HfF$_{4}$ on an initially clean (100) surface of TiN (molecularly adsorbed at 0.86 per nm²) was studied in vdW-DF2 (remark: the same calculation in r2SCAN+rVV10 missed its lab check), where its electronic adsorption energy ΔE$_{ads}$, exothermic negative equals -2.40 eV.